{"formula": "Na2MoCl5F", "sg": "Cm", "xc": "DFT-PBEsol", "remark": "doubtful: the cell and its end members may not have kept one structure", "excess enthalpy over a mechanical mixture of P-31m Na2MoF6 and P-31m Na2MoCl6 [meV atom⁻¹]": 7.412}